Simulation summary

one-shot HSE06 on r²SCAN+rVV10 orbitals and geometries gives a free-standing (111) film of 5 cation layers cut from polar orthorhombic (Pca21) HfO2 (polar axis c, with 4 × (O replaced by 2 F) on each face per 45 Å² cell) (remark: not checked against measurements; the k-mesh can miss a band edge) an electron affinity (from the bulk band edge, polarization's negative face) of 3.61 eV. one-shot HSE06 on r²SCAN+rVV10 orbitals and geometries predicts that a free-standing ZrO2 slab (parent phase: polar orthorhombic Pca21, orientation: (101), cation layers: 8) (P along c, 1 × (2 N for 3 O) on each face per 37 Å² cell, face signs from the as-cut P direction) (remark: not checked against measurements; the film left that phase as it relaxed, and what it became depends on the search; the k-mesh can miss a band edge) has an electron affinity (polarization's positive face) of 1.09 eV, an electron affinity (polarization's negative face) of 1.08 eV and a calculated band gap (counting any surface states) of 4.84 eV. r²SCAN+rVV10 predicts that a free-standing Hf0.5Zr0.5O2 slab (parent phase: polar orthorhombic Pca21, orientation: (011), cation layers: 8) (polar c axis, alternating Hf and Zr planes, 1×2 supercell, 3 OH⁻ adsorbed on the positive surface and 3 H⁺ on the negative surface per 75 Å² cell) (remark: not checked against measurements; it may have no barrier to the lower form; sensitive to the arrangement of H; only metastable; the k-mesh can miss a band edge) has an electron affinity (from the bulk band edge, polarization's positive face) of 1.96 eV and an electron affinity (from the bulk band edge, polarization's negative face) of 2.14 eV.